First-principles data

When löllingite (FeAs2) (temp. 300 K) is calculated with r2SCAN, the lattice thermal conductivity (a) is 38 W/(m K), the lattice thermal conductivity (b) is 35 W/(m K) and the lattice thermal conductivity (c) is 41 W/(m K).
We ran r2SCAN on Ca3Mg2Cu2P4 (P-3m1) (at 600 K) and found that its lattice thermal conductivity (a) is 3.1 W/(m K), its lattice thermal conductivity (b) is 3.1 W/(m K) and its lattice thermal conductivity (c) is 1.9 W/(m K).
We ran r2SCAN+rVV10 on Mg2Ga2S5 (P-3m1) (at 300 K) and found that its lattice thermal conductivity is 9.9 W/(m K), its isotopically pure lattice thermal conductivity is 10 W/(m K), its lattice thermal conductivity in 100 nm grains is 6.4 W/(m K), its lattice thermal diffusivity is 5.4 mm²/s, its isochoric heat capacity is 1.84 MJ/(m³ K) and its heat capacity weighted anharmonic linewidth percent of frequency is 1.3.
We ran r2SCAN on Y5Ge4 (Cmce) (temp. 600 K) (remark: metallic, and in good metals electrons carry most of the heat; by r2SCAN, their part is 6.7 W/(m K) at 300 K; the lattice part leaves out scattering by electrons, so may be too high) and found that its lattice thermal conductivity (a) is 1.2 W/(m K), its lattice thermal conductivity (b) is 1.2 W/(m K) and its lattice thermal conductivity (c) is 1.4 W/(m K).
When Ca7SnN6 (Ibam) (temp. 600 K) is calculated with r2SCAN, the lattice thermal conductivity (a) is 1.7 W/(m K), the lattice thermal conductivity (b) is 1.9 W/(m K) and the lattice thermal conductivity (c) is 1.6 W/(m K).
When Cu2GaAlS4 (I-4) (temp. 600 K) is calculated with r2SCAN, the lattice thermal conductivity (a) is 3.6 W/(m K), the lattice thermal conductivity (b) is 3.6 W/(m K) and the lattice thermal conductivity (c) is 3.5 W/(m K).
When SrNi2V2O8 (I41cd) (temp. 600 K) is calculated with r2SCAN+U, the lattice thermal conductivity (a) is 1.3 W/(m K), the lattice thermal conductivity (b) is 1.3 W/(m K) and the lattice thermal conductivity (c) is 1.7 W/(m K).
We ran r2SCAN+U on GaCrSnO6 (P42nm) (temp. 300 K) and found that its lattice thermal conductivity is 6.2 W/(m K), its isotopically pure lattice thermal conductivity is 6.2 W/(m K), its lattice thermal conductivity in 100 nm grains is 4.7 W/(m K), its lattice thermal diffusivity is 2.1 mm²/s, its isochoric heat capacity is 2.96 MJ/(m³ K) and its heat capacity weighted anharmonic linewidth percent of frequency is 3.1.
When CuAlTeS (Cc) (temp. 600 K) is calculated with r2SCAN, the lattice thermal conductivity (a) is 3.0 W/(m K), the lattice thermal conductivity (b) is 2.8 W/(m K) and the lattice thermal conductivity (c) is 3.5 W/(m K).
When Ba2InGaSe5 (Cmc21) (temp. 300 K) is calculated with r2SCAN+rVV10, the lattice thermal conductivity is 0.86 W/(m K), the isotopically pure lattice thermal conductivity is 0.87 W/(m K), the lattice thermal conductivity in 100 nm grains is 0.73 W/(m K), the lattice thermal diffusivity is 0.62 mm²/s, the isochoric heat capacity is 1.40 MJ/(m³ K) and the heat capacity weighted anharmonic linewidth percent of frequency is 3.9.
When scheelite-type ScVO4 (temp. 300 K) is calculated with r2SCAN, the lattice thermal conductivity is 5.5 W/(m K), the isotopically pure lattice thermal conductivity is 5.5 W/(m K), the lattice thermal conductivity in 100 nm grains is 4.7 W/(m K), the lattice thermal diffusivity is 1.9 mm²/s, the isochoric heat capacity is 2.90 MJ/(m³ K) and the heat capacity weighted anharmonic linewidth percent of frequency is 2.5.
When TlTmTe2 (R-3m) (temp. 300 K) is calculated with r2SCAN+rVV10, the lattice thermal conductivity (a) is 1.4 W/(m K), the lattice thermal conductivity (b) is 1.4 W/(m K) and the lattice thermal conductivity (c) is 1.2 W/(m K).
When CdMn3Br8 (R-3m) (temp. 300 K) is calculated with r2SCAN+U+rVV10, the lattice thermal conductivity is 1.9 W/(m K), the isotopically pure lattice thermal conductivity is 1.9 W/(m K), the lattice thermal conductivity in 100 nm grains is 1.5 W/(m K), the lattice thermal diffusivity is 1.3 mm²/s, the isochoric heat capacity is 1.46 MJ/(m³ K) and the heat capacity weighted anharmonic linewidth percent of frequency is 3.9.
When Zn2PtO4 (Imma) (temp. 600 K) is calculated with r2SCAN, the lattice thermal conductivity (a) is 7.0 W/(m K), the lattice thermal conductivity (b) is 13 W/(m K) and the lattice thermal conductivity (c) is 7.5 W/(m K).
We ran r2SCAN+U on ScCrO3 (Pnma) (at 600 K) and found that its lattice thermal conductivity is 3.3 W/(m K), its isotopically pure lattice thermal conductivity is 3.3 W/(m K), its lattice thermal conductivity in 100 nm grains is 2.9 W/(m K), its lattice thermal diffusivity is 0.86 mm²/s, its isochoric heat capacity is 3.82 MJ/(m³ K) and its heat capacity weighted anharmonic linewidth percent of frequency is 5.0.
We ran r2SCAN on Sr2TaN3 (C2/c) (at 600 K) and found that its lattice thermal conductivity (a) is 1.6 W/(m K), its lattice thermal conductivity (b) is 1.2 W/(m K) and its lattice thermal conductivity (c) is 1.2 W/(m K).